Calculated properties

Crystal	Space group	System	Method	Remark	Result
MnAu3	-	(100)-oriented slab, about 8 Å thick	DFT (PBEsol)	doubtful	density of electronic states g(E) within roughly 0.2 eV on either side of the Fermi level 0.555 states/eV per atom
FePtCu	Imm2	-	LDA (VWN)	-	density of electronic states g(E) within roughly 0.2 eV on either side of the Fermi level 0.637 states/eV per atom; mean Fermi velocity ⟨vF⟩ 4.130 10⁵ m/s; spin polarization around the Fermi energy -47.47 %; maximum local spin moment 2.858 μ_B
ScMo5	C2/m	-	DFT (PBEsol)	-	density of electronic states g(E) within roughly 0.2 eV on either side of the Fermi level 0.677 states/eV per atom
Hf4ZnGa	P4/mcc	(101) surface, 8.1 Å film	r2SCAN meta-GGA	-	density of electronic states g(E) within roughly 0.2 eV on either side of the Fermi level 0.980 states/eV per atom
HfIn2(010) surface	Cmmm	13.5 Å film	AM05	-	density of electronic states g(E) within roughly 0.2 eV on either side of the Fermi level 0.415 states/eV per atom
SrMgGa4(10-10) surface	P6/mmm	11.8 Å film	r2SCAN meta-GGA	doubtful	density of electronic states g(E) within roughly 0.2 eV on either side of the Fermi level 0.371 states/eV per atom
Ca2Au6Sb(10-10) surface	P-3m1	22.0 Å film	HSE06 hybrid DFT	-	density of electronic states g(E) within roughly 0.2 eV on either side of the Fermi level 0.277 states/eV per atom
TaNbMoP3	Cm	(010) surface, 9.8 Å film	r2SCAN meta-GGA	-	density of electronic states g(E) within roughly 0.2 eV on either side of the Fermi level 0.583 states/eV per atom
Ir4Rh	I4/m	(110) surface, 8.5 Å film	HSE06 hybrid DFT	-	density of electronic states g(E) within roughly 0.2 eV on either side of the Fermi level 0.971 states/eV per atom
CrTaC2	P4/mmm	(110) surface, 4.3 Å film	r2SCAN+SOC	-	density of electronic states g(E) within roughly 0.2 eV on either side of the Fermi level 0.534 states/eV per atom; max. abs. orbital moment on a single atom 0.011 μ_B
CsF2(001) surface	I4/mmm	17.8 Å film	vdW-DF3-opt1	-	density of electronic states g(E) within roughly 0.2 eV on either side of the Fermi level 0.506 states/eV per atom
YPtGa4	Cmcm	(110) surface, 4.1 Å film	GAM	doubtful	density of electronic states g(E) within roughly 0.2 eV on either side of the Fermi level 0.541 states/eV per atom